First-principles data

* CoSi<sub>2</sub>(111) (bare, Si-Co-Si termination), F atom (bonded to Si of the surface) of adsorbed atomic F, adsorbed at a surface density of 0.91 × 10¹⁴ per cm²: RPBE ΔSCF on r2SCAN+rVV10 geometries (remark: its lab check passed, but had no case like this) E<sub>B</sub>(F 1s) (E<sub>F</sub> = 0, calibrated to one experimental line) 684.58 eV
* amorphous indium gallium zinc oxide with an atomic ratio of In:Ga:Zn = 4:1:1, O atom (bonded to 3 In and 1 Ga at 2.18 to 2.21 Å), defect-free, melt-quenched sample 1: HSE06 on r2SCAN geometries (remark: such values missed their lab check; a learned potential made the glass) C_Q (e²qQ/h) of ¹⁷O 3.24 MHz
* the transition state in the aqueous cleavage of the Si-C bond of Si(OH)3-CH=CH2 (a cluster model of a low-k film, as made or after a plasma) by water, 3 further explicit waters, in pure water, direct path with no adduct; at this point: Si-O forms, Si-C breaks and 4 H transfers: B3LYP-D4/C-PCM r(Si–C_leaving) 2.113 Å, magnitude of the unstable-mode frequency 1124 cm⁻¹, incipient Si–O bond length 1.764 Å, bond angle between the attacking and departing groups 178 °
* anatase TiO<sub>2</sub> (I4<sub>1</sub>/amd), Cu interstitial (Cu<sub>i</sub>): r²SCAN QTAIM charge of the Cu atom with the defect in the +3 charge state 1.30 e, QTAIM charge of the Cu atom with the defect in the +2 charge state 1.14 e, QTAIM charge of the Cu atom with the defect in the +1 charge state 0.82 e
* AlRe<sub>2</sub> (I4/mmm), 0.2 atomic percent excess aluminum: RPBE + dilute-defect thermodynamics (remark: the same calculation in r2SCAN missed its lab check on diffusion in compounds) total effective activation energy (vacancy formation plus migration) for diffusion perpendicular to the c axis by Al vacancies at 300 °C 6.47 eV, effective activation energy for diffusion in the basal plane via the Al antisite-vacancy pair at 300 °C (formation + migration) 3.27 eV, effective activation energy for diffusion in the basal plane via the Re antisite-vacancy pair at 300 °C (formation + migration) 9.07 eV
* the reaction CH3CH* → CH3* + CH* on Al-terminated Al3Ti(110): harmonic transition-state theory on RPBE//rev-vdW-DF2 log10 of the forward rate coefficient in s⁻¹ at 200 °C -1.1, log10 of the forward rate coefficient in s⁻¹ at 300 °C 1.4, log10 of the forward rate coefficient in s⁻¹ at 400 °C 3.2, log₁₀(k_−1/s⁻¹), reverse step, per site with θ = 1 for each reacting adsorbate, T = 300 °C 1.2
* bare Cu(111) surface, surface Cu atom (bonded to 9 Cu, and to N of the adsorbate; 0.2 Å above the adsorbate-free surface's top heavy atom; one of 2 alike) beside the adsorbed product of the step Ti(NMe2)4 → Ti(NMe2)3* + NMe2*, adsorbed at a surface density of 1.14 × 10¹⁴ per cm²: PBEsol ΔSCF on r2SCAN+rVV10 geometries (remark: its lab check passed, but had no case like this; the product may have lower forms) E<sub>B</sub>(Cu 2p3/2) (E<sub>F</sub> = 0, calibrated to one experimental line) 932.47 eV, Cu 2p3/2 core-level shift with respect to the substrate line -0.34 eV
* wurtzite Al<sub>0.75</sub>Sc<sub>0.25</sub>N alloyed with Y at 16.7% of the cation sites, (0001) film, ε<sub>xx</sub> = ε<sub>yy</sub> = +3%, single SQS cell (Al<sub>28</sub>Sc<sub>12</sub>Y<sub>8</sub>N<sub>48</sub>): LDA (remark: the same calculation in r2SCAN+rVV10 missed its lab check) ordinary component of the high-frequency dielectric tensor, E ⊥ c 5.77, extraordinary component of the high-frequency dielectric tensor, E ∥ c 6.13
* rock salt-type GaN:Mg,Si (16.7% Mg, 16.7% Si, relative to all cations), cell and ions relaxed to zero stress, single Ga<sub>32</sub>Mg<sub>8</sub>Si<sub>8</sub>N<sub>48</sub> SQS cell: r2SCAN+rVV10 average Bader charge of Ga 1.75 e, average Bader charge of Si 3.11 e, average Bader charge of Mg 1.72 e, average Bader charge of N -1.97 e
* amorphous Al2O3 with 7.2 OH per nm², reaction [C6H6N]* + Mo(C6H6)2 → [C6H6N]Mo(C6H6)* + C6H6 at a full inhibitor layer of aniline (bound by aniline + OH* → C6H6N* + H2O; 4.5 per nm²), 1.11 nm² cell: optB88-vdW//r2SCAN+rVV10 (remark: not checked against measurements; a higher saddle may lie on the way; a structure isn't fully relaxed; from a constrained structure, not a true saddle; one patch of a glass that a learned potential made; the slab has a lower form) apparent barrier (transition state vs. separated reactants) 4.71 eV
* short-circuited WSi<sub>2</sub>(110)/ZrO<sub>2</sub>(001)/WSi<sub>2</sub>(110) capacitor with a ferroelectric Pca2_1 film, 8 cation planes thick, tetragonal WSi2 strained to fit the film, abrupt single-domain model, polarization counted from cubic fluorite: HSE06 band edges on the r2SCAN+rVV10 line-up (remark: this method missed its lab check; the electrode is strained by up to 7.2%) Φ<sub>n</sub> (P pointing away from the interface) 1.78 eV, electron barrier height for polarization directed toward the interface 2.46 eV, hole Schottky barrier height with polarization pointing away from the interface 3.79 eV, p-type Schottky barrier with polarisation pointing towards the interface 3.11 eV
* perovskite BaZrO3, (110) film at -2% biaxial strain, space group Imma, pseudocubic axes a ≤ b, single domain at 0 K and fixed strain: LDA (remark: not checked against measurements) avg. static dielectric constant κ 40.8, static k value in the film thickness direction 40.9, ε<sub>s</sub> along a 43.8, b-axis static k value 44.4, static permittivity ε<sub>c</sub> 34.1
* vacuum-separated ZrO<sub>2</sub> (110) slab containing 8 cation layers and constructed from the monoclinic structure (space group P21/c), 1 NH<sub>3</sub> adsorbed on each surface per 39 Å² cell: r2SCAN on r2SCAN+rVV10 geometries (remark: not checked against measurements) surface energy σ (mean of both faces, relative to the crystal and free NH3 at 0 K) 0.93 J/m^2, total energy referenced to the bulk monoclinic (P21/c) crystal and isolated NH<sub>3</sub> molecules at T = 0 K 279.3 meV per cation, E<sub>ads</sub> per NH<sub>3</sub> on the clean slab (negative if exothermic) -1.354 eV
* single Fe atom on freestanding 1H-phase MoS<sub>2</sub> monolayer with both S atoms removed from each of two neighbouring columns: HSE06+rVV10 on r2SCAN+rVV10 geometries (remark: not checked against measurements; assumes that the spin changes freely; leaving the opening costs more) barrier to cross the sheet from its landing position 2.07 eV
* CuLaGe<sub>2</sub> (Cmcm), r2SCAN cell and atomic positions, with b > a > c: HSE06 specific Sharvin conductance, (111) plane 0.303 ×10¹⁵ S/m²
* SiO<sub>2</sub>(101) surface (α-cristobalite) bearing 4.9 OH/nm² as single silanols, reaction O-SiMe3* + OH → O-SiMe2(OH)* + Me (ligand's substitution by a radical; following O-H* + SiMe3(NMe2) → O-SiMe3* + HNMe2; the grafted Si is bonded to one O of the surface), in-plane supercell area 1.63 nm²: ωB97M-V//r2SCAN+rVV10 (remark: not checked against measurements; other bonds change too) overall reaction energy, from separated reactants to separated products -1.68 eV, ΔE<sub>rxn</sub> from the separated reactants to the adsorbed products, prior to desorption -1.92 eV, energy required to desorb the gaseous product 0.24 eV
* gaseous Co(tBu-dad), name: (1,4-di-tert-butyl-1,4-diazabutadiene)cobalt: ωB97M-V//ωB97X-D3(BJ) (remark: not checked against measurements; a ground state's spin is unsure) adiabatic ionisation potential (AIP) 5.20 eV, electron affinity E(optimized neutral) − E(optimized anion) 0.80 eV, vertical detachment energy of the anion 0.96 eV
* the bcc W(110) / 1 atomic plane of bcc Mo(110) / bcc W(110) junction, listed from the bottom up, strained by up to 0.4%, close-packed rows parallel: LAK + Landauer transport (remark: the same calculation in r2SCAN missed its lab check on sharp joins of pure metals; an idealized interface) RA 0.124 fΩ m², mean reflection coefficient for electrons 8.04 %, Landauer conductance divided by cross-sectional area 0.6472 ×10¹⁵ S/m²
* amorphous Si<sub>3</sub>N<sub>4</sub> bearing 4.3 NH<sub>2</sub> groups and 4.3 NH groups per square nanometer, surface N atom (bonded to 2 H and Si, and to Hf of the adsorbate; 0.1 Å above the adsorbate-free surface's top heavy atom) beside intact adsorbed HfF4, adsorbed at a surface density of 0.86 × 10¹⁴ per cm²: PBEsol ΔSCF on r2SCAN+rVV10 geometries (remark: its lab check passed, but had no case like this; one small patch, and a learned potential made the glass; the surface is metastable, as it has a lower form) N 1s XPS binding energy referred to the vacuum level of the surface before adsorption and calibrated to a single measured peak 403.45 eV, N 1s core-level shift with respect to the substrate line 2.28 eV
* gas-phase dissociative ionization e⁻ + GaCl(NMe2)2 → Ga(NMe2)2 + Cl⁺ + 2 e⁻: ωB97M-V//ωB97X-D3(BJ) (remark: not checked against measurements) thermochemical threshold E<sub>th</sub>(0 K) 17.56 eV
* Ti(OH) + Cl⁻ channel of DEA to gaseous TiCl(OH): PBE0-D3(BJ)//ωB97X-D3(BJ) (remark: not checked against measurements; a ground state's spin is unsure) thermochemical threshold E<sub>th</sub>(0 K) 1.59 eV
* the reaction CH3OH* → CH3O* + H* on Mo(321): rev-vdW-DF2 (remark: this method missed its lab check) E<sub>a</sub> from the adsorbed reactant 0.30 eV, transition-state energy referenced to the vapor-phase reactant -0.74 eV
* zinc-blende SiC, H interstitial (H<sub>i</sub>), 3C polytype, charge state +1, point group Cs: HSE06 at r2SCAN's lattice hydrogen–carbon bond distance in the defect center 1.116 Å
* gas-phase reaction Al(C2H5)2(MeCp) → Al(C2H5)2 + MeCp: a collision-limit estimate on ωB97M(2)//PBE0-D3(BJ) with Lindemann falloff (remark: not checked against measurements) common logarithm of an upper bound to k in s⁻¹ at 300 °C, N<sub>2</sub> bath gas at 100 Pa -10.3